Computed values

RPBE//r²SCAN+rVV10 predicts that the removal of one surface atom as GaCl3(g) on rearranged configuration of the OH-covered amorphous InGaZnO4 surface after exchange of 5.2 OH groups per nm² for Cl (1.16 nm² surface cell) (remark: not checked against measurements; a rebuilt layer, which a real surface needn't reach; an upper bound; one patch of a glass that a learned potential made) has an energy required for removal at the least strongly held site found, any ligands being taken from the surface of 3.12 eV. transition-state theory on r²SCAN+rVV10 gives the reaction O-H* + (O)2WCl3* → (O)3WCl2* + HCl (later ligand exchange; following O-H* + WCl5 → O-WCl4* + HCl and then O-H* + O-WCl4* → (O)2WCl3* + HCl; the grafted W is bonded to two O of the surface) on amorphous SiO2 with 4.1 OH per nm² (1.45 nm² cell) (remark: this method missed its lab check on barriers; may be largely strain; one patch of a glass that a learned potential made) a log10 of the rate constant in s⁻¹ at 100 °C of -2.2, a log10 of the rate constant in s⁻¹ at 200 °C of 0.8, a log10 of the rate constant in s⁻¹ at 300 °C of 2.8 and a log10 of the rate constant in s⁻¹ at 400 °C of 4.2.